Computed values

Formula  Symmetry  Case  Method  Result
InCl  Cmcm  -  HSE06  calculated layer band gap 3.63 eV
monoclinic CsTi2Cl7  P21/m  (100) surface plane, top layer Cs, then Cl, from the bulk band edges  HSE06  electron affinity 3.21 eV